Compound	System	Functional	Remark	Highest harmonic wavenumber of H [cm-1]	Bader charge of H [e]
H interstitial in amorphous In-W-O (In:W = 14:1)	q = -1, H–In = 1.89 and 1.94 Å, nearest O at 2.56 Å from H	DFT-r2SCAN	a learned potential made the glass; this method's wavenumbers just missed their lab check	1411	-0.46